Calculated properties

Q: What does ωB97M-V//ωB97X-D3(BJ) give for the gas-phase reaction C₂H₅Br⁻ (weakly bound complex) → CH₂Br⁻ + CH₃ (parent molecule: bromoethane) (remark: not checked against measurements)?
A: The dissociation energy at 0 K is 3.44 eV.

Task: estimate the r2SCAN ΔSCF on r2SCAN+rVV10 geometries result for a C atom (bonded to H and 2 O) of intact adsorbed HCOOH on fluorinated m-HfO₂(1̄11) at a coverage of 18.3 F atoms nm⁻² (coverage 0.76 per nm²) (remark: its lab check passed, but had no case like this; the surface is metastable, as it has a lower form; a bond of the surface opens; less sure, as electrons probably drifted into a level that the hole pulls down).
Answer: EB(C 1s) (adsorbate-free surface E_vac = 0, calibrated to one experimental line) 296.51 eV

Task: estimate the RPBE ΔSCF on r2SCAN+rVV10 geometries result for an N atom (bonded to 3 C and Al) of intact adsorbed AlH3(NMe3) on clean RuAl(110) surface (coverage 1.00 per nm²) (remark: its lab check passed, but had no case like this; partly dissociated, with a bond stretched by over 18%; the hole is probably overscreened in this small cell).
Answer: N 1s core-level binding energy relative to EF (calibrated against one experimental peak) 401.08 eV

Q: What does r²SCAN give for self-trapped holes (a peroxide at charge +2) in amorphous Ga2O3 (on atoms within a few Å of an O site at the top of the valence band, originally bonded to Ga at 1.80 Å, Ga at 1.87 Å, Ga at 2.13 Å, Fermi level at the conduction band minimum, against the perfect film) (remark: a learned potential made the glass; not checked against measurements, and a related check on crystals missed; a single hole may be bound too weakly; one site in one model; the holes would rather be in the valence band)?
A: The E_form, charge state +1 is 2.60 eV.

Q: What does rev-vdW-DF2 give for NH₃-covered Si-terminated IrSi(011) (cell axes b < a < c) (1.57 nm² cell) (remark: not checked against measurements; the program warned about an electronic state)?
A: The ΔE_ads per adsorbate (mean, 5.1 nm^-2, negative = exothermic) is -0.78 eV.

Q: What does rev-vdW-DF2//r2SCAN+rVV10 give for SOCl₂ adsorbed on OH-terminated amorphous SiO₂ (4.1 OH nm⁻²) (coverage 0.69 per nm², intact) (remark: the same calculation in r2SCAN+rVV10 missed its lab check; one small patch, and a learned potential made the glass; the surface is metastable, as it has a lower form)?
A: The E_slab+ads − E_slab − E_ads,free is -0.63 eV.

Q: What does PBEsol give for AuCu3-type ScGa₃ (r2SCAN structure)?
A: The mean Fermi velocity vF is 8.94 ×10⁵ m/s.

Task: estimate the r²SCAN result for an O atom (bonded to 1 In and 2 Ga at 1.85 to 2.09 Å) in amorphous indium gallium zinc oxide with an atomic ratio of In:Ga:Zn = 3:2:1 (defect-free, quenched sample 1) (remark: such values missed their lab check; a learned potential made the glass).
Answer: oxygen-17 quadrupolar coupling C_Q 4.04 MHz and ηQ 0.42

Q: What does r2SCAN+rVV10 give for the 180° domain wall on (010) in polar orthorhombic (Pca21) ZrO2 (with the tetragonal pattern reversed and the polar layers in register, which is locally Pbca, strained across the polar axis by +3% along a and 0% along b)?
A: The mean bond length dav of Zr away from the domain wall is 2.177 Å, the average bond length of Zr at the domain wall is 2.173 Å and the average bond distance around Zr in the transition state of domain-wall migration is 2.215 Å.

Task: estimate the r2SCAN+rVV10 result for the etch reaction InF3(s) + 3 Hhfac(g) → In(hfac)3(g) + 3 HF(g) of bulk InF3 (R-3c).
Answer: overall reaction energy, normalised to the number of atoms removed 1.62 eV

Task: estimate the r²SCAN result for an O atom (of a hydroxyl; neighbours In at 2.19 Å (which has 6 O), In at 2.21 Å (5 O), In at 2.30 Å (5 O); H at 0.971 Å; 0.97 Å from the defect) at an O vacancy holding two H (charge +2; as one H on metal and a hydroxyl; the missing O was bonded to 2 Ga and 1 Zn; nearest metals Ga at 2.0 Å, Zn at 2.1 Å, Ga at 2.5 Å, Ga at 3.1 Å and In at 3.4 Å) in InGaZnO₄ with an amorphous structure (remark: not checked against measurements; a learned potential made the glass; without the cell's charged background, about 0.2 eV higher per unit of positive charge; with the core hole its sign may differ).
Answer: O 1s binding energy shift in the initial-state approximation, relative to the O mean in the pristine film 1.03 eV and O 1s BE shift (initial state only, same atom, defective minus pristine) 1.91 eV

Task: estimate the ωB97M-V//ωB97X-D3(BJ) result for the gas-phase dissociative electron attachment e⁻ + Mo(PhEt)(CO)3 → Mo(CO)3⁻ + PhEt (PhEt: ethylbenzene) (remark: not checked against measurements).
Answer: thermochemical onset at 0 K 1.72 eV

Q: What does LDA on r2SCAN geometries give for slip by 1/3[-12-10] on (10-10) in Re (P63/mmc) (under 2% tensile biaxial strain in the plane) (remark: not checked against measurements)?
A: The γus (normal relaxation only) is 1230 mJ/m².

Task: estimate the PBEsol + Landauer transport result for the Cl-decorated asymmetric Σ75 (3 4̄ 0)/(2 1̄1 10) grain boundary (52.2°) in bcc Mo (lowest arrangement found, 5.37 solute atoms per nm²) (remark: the same calculation in r2SCAN missed its lab check on pure metals' clean boundaries; the solute changed the boundary's structure; a lower structure may exist; may not be converged).
Answer: additional specific resistance due to the solute 0.477 fΩ m², resistance–area product (RA) 1.38 fΩ m², 1 − T̄ for electrons incident from the (3 4̄ 0) grain (T̄ = mean transmission probability) 63.0 %, 1 − T̄ for electrons incident from the (2 1̄1 10) grain (T̄ = mean transmission probability) 62.4 % and Landauer conductance per unit area 0.4533 ×10¹⁵ S/m²

Task: estimate the PBE0-D3(BJ)//ωB97X-D3(BJ) result for the abstraction MoO₂Br₂(g) + H(g) → MoO₂Br(g) + HBr(g) (remark: the same calculation in ωB97M-V missed its lab check on transition metals' reaction enthalpies).
Answer: enthalpy of reaction at 298 K -5.4 kJ mol⁻¹

Q: What does r2SCAN+rVV10//rev-vdW-DF2 give for the (100) face of HfSi (Pnma) (outer planes as cut: Si/Hf/Hf/Si at depths of 0.0/0.9/1.9/2.8 Å, axes: 6.9 × 3.8 × 5.2 Å) (remark: not checked against measurements)?
A: The E_vac − EF is 4.96 eV.

Task: estimate the LC-ωPBE result for a Si3≡C• dangling bond near the SiO₂/4H-SiC polar-face interfaces, model 4 (0.8 Å into the 4H-SiC from interface 2, the C face, (000-1), of 4H-SiC against SiO2, total charge 0, reaction: C• + H2 → C-H + H) (remark: one path at one site in one model; the products have a lower arrangement; the same calculation in HSE06 missed its lab check).
Answer: Ea,rev 0.37 eV and energy change of the reaction (products minus reactants) -0.20 eV

Task: estimate the B3LYP-D4/C-PCM result for H₃PO₄ attack on a Hf(OH)₃-OHf(OH)₃ cluster representing HfO₂ with Hf–O bond rupture in aqueous medium (3 further explicit waters, etchant at 1 mol/L, a path on which the metal first binds the new group) (remark: this method missed its lab check; a lower path may exist; the metal has fewer neighbors than in many solids, so may react far more easily than its film; the metal may hold too few waters; ωB97M-V's barriers on metals are below measured ones; forms with a further bridge, which can be much lower, were left out).
Answer: ΔG(lower → upper point) at T = 25 °C using the barrier-determining pair from ωB97M-V 37.4 kJ mol⁻¹

Task: estimate the r2SCAN-D4//ωB97X-D3(BJ) result for the gas-phase dissociative electron attachment e⁻ + TiCp2Me → TiCpMe + Cp⁻ (remark: not checked against measurements).
Answer: thermochemical onset at 0 K 2.25 eV

Task: estimate the r2SCAN+rVV10 with HSE06 band edges result for Al substituting for Zn in ZnTe (in the growth that favours it most, with chemical potentials relative to the elements of 0 eV for Al and -0.14 eV for Zn) (remark: not checked against measurements).
Answer: defect formation energy at the valence band maximum (q = +1) -0.89 eV, defect formation energy at the valence band maximum (q = -1) 3.55 eV and ΔHf (EF = E_VBM + Eg/2) 0.27 eV

Task: estimate the r²SCAN result for As substituting for Al in alpha-Al₂O₃ (in its lowest form at each charge) (remark: not checked against measurements).
Answer: P_min (q = 0), lowest principal value of the elastic dipole tensor Pij (P > 0 for expansion) 11.9 eV, intermediate principal elastic dipole component, charge 0 (sign convention: positive = expansive) 16.7 eV and largest principal value of the elastic dipole tensor in charge state 0 (positive for lattice expansion) 16.7 eV

Q: What does LC-ωPBE-D3(BJ)/SMD//B3LYP-D4 give for Si–N bond cleavage by H2O, aided by H₂PO₄⁻(aq), in the SiF₃-NHSiH₃ cluster model of silicon nitride (3 further explicit waters, etchant at 1 mol/L, associative path) (remark: this method missed its lab check)?
A: The Gibbs free energy of intermediate 7 (adduct) relative to the separated reactants at 25 °C is -38.2 kJ mol⁻¹, the Gibbs energy of the eighth transition state relative to the separated reactants (Si-N breaks, 25 °C) is -11.0 kJ/mol and the product-complex free energy at 25 °C, referenced to the free reactants is -49.4 kJ mol⁻¹.

Q: What does r2SCAN+rVV10 give for the reaction Hf(NMe2)4 → Hf(NMe2)3* + NMe2* (Hf(NMe2)4 = tetrakis(dimethylamido)hafnium) at a full inhibitor layer of trimethoxy(propyl)silane (bound by Si(nPr)(OMe)3 → SiC5H13O2* + CH2O* + ½ H2; 2.0 per nm²) on bare W(110) slab (1.48 nm² cell) (remark: the inhibitors move aside, over an unknown barrier)?
A: The Bader net atomic charge of the reacting W at the saddle point is 0.43 e, the Bader net atomic charge of the reacting Hf at the saddle point is 2.45 e and the Bader net atomic charge of the reacting N at the saddle point is -1.19 e.

Task: estimate the RPBE on rescaled rev-vdW-DF2 geometries result for N in place of one Ta atom 0.6 Å below the N-terminated ε-TaN(10-11) surface (N relaxes off the site) (remark: the same calculation in rev-vdW-DF2 missed its lab check on pure metals; metastable, as the impurity lies over 1 eV lower away from the site; reference state: metastable, as a structure with a displaced host atom lies over 1 eV lower).
Answer: ΔE_seg (this site minus the equivalent site at 3.7 Å depth) -3.88 eV

Task: estimate the transition-state theory on HSE06-D3(BJ)//r2SCAN+rVV10 result for the reaction SiH4(g) → SiH3* + H* (dissociative adsorption) at the two atoms of one dimer (bare Si and bare Si) on clean Si₀.₇₅Ge₀.₂₅(001)-(2×1) strained to Si (−1.0%) (2.36 nm² cell) (remark: r2SCAN+rVV10 missed its lab check on barriers; one random arrangement of the alloy).
Answer: lg(r/s⁻¹) per free surface site, gas → TS, 1 Torr, 400 °C 3.7, lg(r/s⁻¹) per free surface site, gas → TS, 1 Torr, 600 °C 3.6, lg(r/s⁻¹) per free surface site, gas → TS, 1 Torr, 800 °C 3.5, lg(r/s⁻¹) per free surface site, gas → TS, 1 Torr, 1000 °C 3.5, log10(k/s⁻¹) from the adsorbed state at 400 °C 9.2 and log10(k/s⁻¹) from the adsorbed state at 600 °C 9.8

Task: estimate the B2GP-PLYP-D3(BJ)//ωB97X-D3(BJ) result for the gas-phase dissociative ionization e⁻ + GeF(NH2)3 → Ge(NH2)3 + F⁺ + 2 e⁻ (remark: not checked against measurements).
Answer: thermochemical onset at 0 K 22.98 eV

Task: estimate the r²SCAN result for N on O's site in amorphous In-Zn oxide (In:Zn = 1:3) (at an O site originally bonded to Zn at 1.96 Å, Zn at 1.96 Å, Zn at 2.00 Å, Zn at 2.05 Å) (remark: a learned potential made the glass; not checked against measurements, and a related check on crystals missed; a single hole may be bound too weakly; one site in one model; the holes would rather be in the valence band).
Answer: donor ionization energy (0/1+) 1.19 eV and donor level (0/1+) above Ev -0.18 eV

Task: estimate the RPBE on r2SCAN geometries result for slip by 1/6[11-2] on (111) in Al (Fm-3m) (under 3% tensile strain along the plane's normal, counting the work against that constant stress) (remark: not checked against measurements).
Answer: γus (normal relaxation only) 116 mJ/m² and γ-surface energy at the full slip vector, atoms relaxed only perpendicular to the slip plane 94.5 mJ/m²

Q: What does r²SCAN give for cleavage through a sheet of interstitial H in the (0001) plane of SiC (P63mc) (4H polytype, 12.2 H per nm² or 1 per primitive cell of the plane, neutral cell, cut between atomic planes 1.89 Å apart, with Si outermost on one side and C on the other, with H in the crystal before cleaving) (remark: the guests by themselves already part the crystal)?
A: The Bader charge on H is 0.03 e, the shortest hydrogen-carbon distance is 1.104 Å, the μ(H) is 0.00 μ_B and the expansion perpendicular to the sheet is 2.40 Å.

Task: estimate the LAK on r2SCAN geometries result for an O atom (bonded to 3 In; 3.55 Å from the defect) at an O vacancy (charge 0; the missing O was bonded to 3 In; nearest metals In at 1.5 Å, In at 1.9 Å, In at 2.9 Å, In at 3.5 Å and In at 3.7 Å) in amorphous indium gallium zinc oxide with an atomic ratio of In:Ga:Zn = 4:1:1 (remark: such values missed their lab check; a learned potential made the glass; the structure isn't a minimum in HSE06).
Answer: oxygen-17 quadrupolar coupling C_Q 4.14 MHz

Q: What does ωB97M-V//ωB97X-D3(BJ) give for the gas-phase dissociative electron attachment e⁻ + MoSCl2 → MoSCl⁻ + Cl (remark: not checked against measurements)?
A: The thermochemical onset at 0 K is 2.06 eV.

Task: estimate the LAK on r2SCAN geometries result for the 28 In atoms in amorphous In-Ga-Zn oxide (In:Ga:Zn = 2:1:2) (defect-free, quenched sample 3) (remark: such values missed their lab check, which had only other elements; a learned potential made the glass).
Answer: average absolute nuclear quadrupole coupling constant C_Q of ¹¹⁵In across all sites 192 MHz, ⟨abs(C_Q)⟩ of ¹¹⁵In over the 13 sites with 5 In–O bonds each 208 MHz and ⟨abs(C_Q)⟩ of ¹¹⁵In over the 15 sites with 6 In–O bonds each 178 MHz